DFT results

crystal  space group  theory  result
La2 O6 Rh1 Y1  P2_1/c  r2SCAN meta-GGA  magnetization M 0.00 μB/atom
Co2 Ge2 Mg1  I4/mmm  r2SCAN meta-GGA  modulus of elasticity in shear 42 GPa; Young's modulus E 112 GPa